Computed values

When Ba2PtRhN2 (Pmmm, orthorhombic) is calculated with r2SCAN meta-GGA, the plasma frequency is 4.58 eV, the rms Fermi velocity is 7.33 ×10⁵ m/s, the resistivity times mean free path is 17.6 ×10⁻¹⁶ Ω m², the lowest plasma frequency is 1.56 eV, the highest plasma frequency is 5.53 eV and the resistivity times mean free path along best axis is 12.2 ×10⁻¹⁶ Ω m².

We ran r2SCAN+U on Sr4Bi4Mn2Nb4O23 (C2/m) and found that its electrons per atom (filled shells, Bi 6s) is 1.8, its band centre from the valence band top (filled shells, Bi 6s) is -9.19 eV, its electrons per atom (filled shells, Bi 6p) is 1.3, its band centre from the valence band top (filled shells, Bi 6p) is -4.37 eV, its electrons per atom (filled shells, Mn 3d) is 5.0 and its band centre from the valence band top (filled shells, Mn 3d) is -3.47 eV.

When antiperovskite Co3SnC is calculated with r2SCAN meta-GGA, the shear modulus is 105 GPa, the Young's modulus is 272 GPa, the Poisson ratio is 0.30, the density is 9.13 g/cm³, the hydrostatic bulk modulus is 222 GPa and the universal anisotropy index is 0.22.

We ran r2SCAN meta-GGA on BaTiCuAs2 (I-4m2, tetragonal) and found that its mean Bader charge (Ba) is 1.34 e, its mean Bader charge (Ti) is 1.39 e, its mean Bader charge (Cu) is -0.02 e and its mean Bader charge (As) is -1.36 e.